Calculated properties

[DFT-LDA] 2 QL α-In2Se3 film (octahedral sides out, tetrahedral sides in) sheared from AcBbA BcCaB to AcBbA CaAbC stacking order, in-plane lattice strained -4% along both axes, site letters run upward, cations lowercase and anions uppercase (remark: not checked against measurements; a layer's own planes slip at some shifts, so it may keep its form only by symmetry; a change to the β form may be easier than sliding): energy barrier to lateral sliding of the layers = 16.08 meV per unit cell, energy barrier per unit area for interlayer sliding = 1.271 meV/Å²